Simulation summary

Calculations on ZrNbO4 in P-4m2 (-0.75% biaxial strain in the (001) plane) with PET-MAD-S 1.6 (machine-learned potential) yield an average volume per atom of 10.7 A^3/atom. Calculations on ordered GeS0.5Te0.5 in Pm, #6 (+4.5% shear strain between [001] and [010]) with WC (remark: without LO-TO splitting) yield a highest Γ-point phonon frequency of 235 1/cm.